DFT results

When bismuth substituting for silicon (Bi(Si)) in 4H-silicon carbide (4H phase, 1×10²⁰ cm⁻³ defects on Si h sites, charge state +1, at 300 K, within the RTA, without free-carrier scattering) is calculated with HSE06 (partly with r2SCAN force constants) + T-matrix and Boltzmann transport (remark: the same calculation in r2SCAN missed its lab check on dopants that give free carriers; the defect's scattering is probably a little low; from a small supercell, whose images affect the defect strongly), the frequency at which the cumulative κL reaches 50% of its total is 6.6 THz and the MFP below which phonons contribute 50% of the lattice thermal conductivity is 80 nm.
When interstitial H in amorphous InGaZnO4 (cooling rate of 3 × 10¹² K/s) (averaged across sites, EF at the CBM, relative to half the H2 energy) is calculated with DD-PBE0 (remark: a learned potential made the glass; not checked against measurements; some of its traps are shallow in r2SCAN, and may ionise in a larger cell), the charged-state formation energy (q = -1) is 0.47 eV.
When an O atom (bonded to 1 In, 1 Ga and 1 Zn at 1.81 to 2.11 Å) (the higher in coupling of 2 such) in amorphous indium gallium zinc oxide with an atomic ratio of In:Ga:Zn = 1:3:2 (quenched, defect-free, sample ID 7) is calculated with DFT-r2SCAN (remark: such values missed their lab check; a learned potential made the glass), the ¹⁷O QCC (C_Q) is 5.99 MHz and the asymmetry parameter η of the electric field gradient tensor is 0.33.
When gaseous IrCl2 is calculated with PBE0-D3(BJ) (remark: spin-orbit coupling is treated only roughly), the μ is 0.00 D, the highest occupied molecular orbital (HOMO) energy is -7.88 eV, the calculated E_LUMO − E_HOMO is 3.19 eV, the zero-point vibrational energy (ZPVE) is 5.9 kJ/mol, the standard entropy S° at 298 K is 291 J/(mol K) and the harmonic wavenumber of the strongest infrared band is 428 1/cm.
When the gas-phase reaction SiMe3(OMe) + HF → SiMe3F + MeOH is calculated with ωB97M(2)//PBE0-D3(BJ) (remark: not checked against measurements; the barrier from the reactants' complex may be much higher), the single-step enthalpy barrier at 298 K from separated reactants is 71.4 kJ/mol.
We ran rev-vdW-DF2 on cyclo[C(CH2CH3)(SiI)CHCHCHCH] adsorbed on Ni-terminated δ-Ni2Si(100) (axes b < a < c) and found that its shortest interfacial Si–Ni bond, adsorbate Si to surface Ni is 2.26 Å, its shortest Si-Si bond length at the adsorbate/surface interface is 2.78 Å, its shortest interfacial I–Ni bond, adsorbate I to surface Ni is 2.55 Å, its shortest interfacial C–Ni bond, adsorbate C to surface Ni is 2.05 Å, its longest carbon-carbon bond length in the adsorbate is 1.57 Å and its d_C–Si of the adsorbed species is 1.99 Å.
When bismuth substituting for silicon (Bi(Si)) in quartz (silica) (space group #154) (most favourable atomic arrangement for each defect charge) is calculated with DFT-HSE06 (remark: a doubtful state; not checked against measurements), the acceptor ionization energy (0/-1) is 3.23 eV, the pressure coefficient of the (0/-1) transition level relative to the valence band maximum is 77 meV/GPa and the pressure dependence of the (0/-1) level depth below EC, d(EC − ET)/dP is 28 meV/GPa.
When gaseous MoO2(Me-amd) (name: (N,N'-dimethylacetamidinato)dioxomolybdenum) is calculated with binary-encounter-Bethe (BEB) theory on Hartree-Fock orbitals with an ωB97M-V threshold (remark: not checked against measurements; Hartree-Fock's electronic state may differ from DFT's), the peak electron-impact total ionization cross section (TICS) is 19.7 Å² and the electron energy at the peak of the ionisation cross section is 85 eV.
We ran RPBE//r2SCAN+rVV10 on the reaction YCl3(PMe3)* + 3 H* (on O) → Y vacancy holding 3 H + YCl3(PMe3)(g) at a top Y atom (originally bonded to 5 O) on bare bixbyite-type Y2O3(111) (A = 1.94 nm² per surface cell) (remark: not checked against measurements; a state may be metastable) and found that its energy required for desorption of the etch product is 3.68 eV.
When the decomposition of surface-bound C2H4 to 2 surface-bound CH2 fragments on aluminum/cobalt-terminated CoAl(110) is calculated with optB88-vdW//rev-vdW-DF2 (remark: not checked against measurements), the ΔE of reaction with adsorbates at infinite separation is 0.73 eV.
When the splitting of Mo(CO)4* into Mo(CO)3* and CO* on the Mo5Si3(110) surface with silicon as the outermost layer is calculated with RPBE//rev-vdW-DF2 (remark: this method puts whole depositions too far uphill), the ΔE of reaction with adsorbates at infinite separation is -0.64 eV.
We ran DFT (LDA) on Ga-doped wurtzite Al0.67Sc0.33N with Ga on 8.33% of cation sites ((0001) film with εxx = εyy = 0% in the film plane, one Al28Sc16Ga4N48 SQS supercell, all dipoles reversed together via the layered hexagonal structure) and found that its Ps = ΔP/2 along the c axis is 110.4 μC/cm².